At the MGGAC level, Bi on the Zr site ($\mathrm{Bi_{Zr}}$) (next to 6 Te) in Zr$_3$Se$_2$Te$_4$ (P$\bar{3}$m1) (1 in every 12 substituted) shows a D(E) averaged from about 0.4 eV below to about 0.4 eV above E$_F$ of 0.218 states/eV per atom.